First-principles data

[HSE06] ZnTe (F-43m), interstitial Co: closest cobalt–zinc distance, charge state +1 = 2.70 Å, closest cobalt–zinc distance, charge state 0 = 2.51 Å, closest cobalt–zinc distance, charge state -1 = 2.41 Å